DFT results

At the PBEsol on HSE06 geometries level, an interstitial sodium atom next to magnesium replacing silicon in alpha-quartz SiO$_{2}$ (P3$_{2}$21) (charge 0, spin 1/2, about C1 symmetry, nucleus: Na with 6 O at 2.19 to 2.46 Å, part of the defect, 2.46 Å from the atom with the most spin) (remark: the isotropic part lacks core polarization) shows an isotropic ²³Na hyperfine coupling a of -2.69 MHz and an axial ²³Na hyperfine coupling b (A∥ = a + 2b) of 0.60 MHz.